First-principles data

formula & system & functional & remark & most stable charge state for EF at the valence band maximum of orthorhombic Hf0.5Zr0.5O2 [e] & favoured charge state with the Fermi level at the conduction band edge of orthorhombic Hf0.5Zr0.5O2 [e] \\
\hline
interstitial O near the interface of orthorhombic Hf0.5Zr0.5O2(100) on amorphous Al2O3 & 4.1 Å into the amorphous Al2O3 from interface 1, bonded to 3 Al at charge 0, bonded to 3 Al at charge -2 & HSE06 & one site in one model; shallow levels aren't counted; the defect moves or rebonds away from this site & 0.00 & -2 \\